| compound | symmetry | method | lowest q = 0 optical phonon frequency ν_opt (minus sign if imaginary) [cm⁻¹] |
|---|---|---|---|
| Sc5TiIn6 | Immm | GGA-PBEsol | 73.63 |
| lithium niobate-type magnesium titanate | - | GGA-PBEsol | 239.8 |
| LaTeO4F | C2/m | SevenNet-0 (machine-learned potential) | 47.22 |
| Ni-Cu-In compound Ni₂CuIn | I4/mmm, No. 139 | optB88-vdW | 134.5 |
| Ag3Cu4 | Cm | EAM (force field) | 75.90 |
| In2Al3PAs4 | Cm | GGA-PBEsol | 48.75 |
| PtGaSi (platinum gallium silicide) | P4/nmm, No. 129 | GGA-PBEsol | 93.09 |
| Zr4NiGa | P4/mcc | GGA-PBEsol | 91.67 |